Crystal  Space group  Method  Result
monoclinic Al4AsGaN2P4  Cm  HSE06  formation energy -0.52 eV per atom
monoclinic CsI2KO12Ti2  C2  evGW@r2SCAN  computed bandgap energy 5.64 eV
cubic RuTa7  Im-3m  PBEsol  volume per atom 17.0 Å3/atom
trigonal MgPbS3Sn  P3m1  BEEF-vdW  K0 57 GPa